Calculated properties

Hg₂Cd₄S₅Se [Cm], point defect Te_S (site 1 of 5), 1/15 substitution | AM05 (remark: doubtful: it includes the strain energy of another functional's geometry) | substitutional energy: 0.43 eV
BN [F-43m], point defect Si_B, 1/27 substitution | r2SCAN+rVV10 | substitutional energy: 5.37 eV
ZrTiN2 [P2/m], B substituting for N (next to 2 Ti and 4 Zr), 1 in 16 | SevenNet-l3i5 (machine-learned potential) | substitutional energy: 1.86 eV
CsCl-type HgLa [Pm-3m], point defect Hf_La, 1/16 substitution | DFT (PBE) | substitutional energy: 1.72 eV
Ga₂InAs₃ [Cm], point defect Te_As (next to 4 Ga), biaxially strained by +0.8% in the (10-10) plane ({211} in cubic notation), substituted fraction 1/12 | DFT (r2SCAN) (remark: doubtful: it includes the strain energy of another functional's geometry) | substitutional energy: 0.70 eV
GeSi₄ [C2/m], point defect Bi_Ge, 1/6 substitution | DFT (PBE) (remark: doubtful: it includes the strain energy of another functional's geometry) | substitutional energy: 1.88 eV
GeSi₇ [Pmm2], point defect Sn_Ge, 1/4 substitution | DFT (PBEsol) | substitutional energy: 0.49 eV
KH₂PO₃Te [Cm], point defect Si_P, 1/4 substitution | DFT (r2SCAN) | substitutional energy: -0.92 eV